DFT results

AM05 predicts that ScTiCu4GaAl (P4/mmm) has a formation energy of -0.36 eV per atom.
r2SCAN+rVV10 gives Ti2MoSn (P4/mmm) a formation energy of -0.36 eV per atom.